crystal; case; method; remark; result
m-HfO₂ (111) slab in vacuum (P21/c, 3 cation layers); clean surface; HSE06 on r2SCAN+rVV10 geometries; not checked against measurements; "γ_surf (mean of both faces) 1.33 J m⁻²; relative energy with the bulk monoclinic (P21/c) phase set to zero 672.4 meV per cation; absolute electrostatic potential energy difference between the vacuum regions on either side of the slab 0.00 eV"
m-ZrO₂ (111) slab in vacuum (P21/c, 5 cation layers); biaxial strain ε = -1.5%, bare surfaces; one-shot HSE06 on r2SCAN+rVV10 orbitals and geometries; not checked against measurements; "γ_surf (mean of both faces, relative to the equally strained crystal) 1.18 J m⁻²; ΔE vs. unstrained bulk m-phase (P21/c) 370.5 meV per cation; energy of the corresponding bulk at the same strain with respect to unstrained monoclinic (P21/c) bulk 18.2 meV per cation"
free-standing Hf₀.₅Zr₀.₅O₂ slab (parent phase: polar orthorhombic Pca21, orientation: (001), cation layers: 6); polar along c, Hf and Zr ordered in alternate layers, positive face carrying 1 extra NH₂⁻ and negative face 1 extra H⁺ per 26 Å²; one-shot HSE06 on r2SCAN+rVV10 orbitals and geometries; not checked against measurements; "γ_surf (mean of both faces, relative to the crystal and free NH3 at 0 K) 1.37 J m⁻²; energy above the monoclinic bulk (space group P21/c), with NH₃ referenced to the free molecule at 0 K 444.3 meV per cation; parent bulk phase energy with the monoclinic (P21/c) bulk set to zero 66.7 meV per cation"